First-principles data

Q: What does r²SCAN+rVV10 give for RaHfS3 in I4/mcm, no. 140?
A: The total magnetic moment per atom is 0.00 Bohr magnetons per atom.

Task: estimate the HSE06 result for Ba3CaTi4O12 in I4mm.
Answer: calculated band gap 3.48 eV

Task: estimate the r²SCAN+rVV10 result for AgInTe2 in I-42d.
Answer: electron density-of-states effective mass 0.07 mₑ, effective electron mass mn* in the direction of lowest mass 0.07 mₑ, effective electron mass mn* in the direction of largest mass 0.08 mₑ, energy of the next band above the CBM at the same k-point, relative to the CBM 1.60 eV, DOS effective mass md* for holes 0.58 mₑ and effective hole mass mh* along the direction of smallest mass 0.39 mₑ

Task: estimate the the Wannier-Mott model (on r²SCAN's masses and permittivity) result for Na2ZnSnSe4 in I-4.
Answer: Wannier-Mott exciton radius 15.2 angstrom and exciton binding energy Eb (Wannier–Mott model) 0.092 eV

Task: estimate the r²SCAN+rVV10 result for SbAsI4Br2 in P1, no. 1.
Answer: energy relative to competing phases 16 meV per atom

Task: estimate the PBE, for the best-conducting or the mean polarisation result for SrNi2Si2 in I4/mmm, no. 139 (wavelength: 800, thickness: 10).
Answer: energy of the lowest-lying plasmon mode for the most conducting or the mean polarization 14.72 eV

Task: estimate the rVV10 result for SnSb (tin antimonide) in P-3m1, no. 164.
Answer: total magnetic moment per atom 0.00 Bohr magnetons per atom

Task: estimate the r2SCAN result for L10 NiPd in P4/mmm.
Answer: enthalpy of formation 0.04 eV per atom

Q: What does r2SCAN give for Zr3Nb6Ge2C7 in R-3m, no. 166?
A: The density is 7.40 g/cm³, the energy relative to competing phases is 21 meV per atom, the crystal binding energy relative to isolated atoms is 7.23 eV per atom and the density of states at the Fermi level is 0.30 per eV per atom.

Task: estimate the HSE06 result for NaMnSb in P4/nmm, no. 129.
Answer: calculated minimum direct band gap 1.71 eV

Task: estimate the HSE06 result for GeH (germanium monohydride) in P63mc, no. 186.
Answer: total magnetic moment per atom 0.00 Bohr magnetons per atom

Q: What does PBEsol, for one domain at 0 K give for LiAl2Se3Br in Cm, no. 8?
A: The absolute value of the piezoelectric charge constant d33 along the c axis is 1.4 pC/N.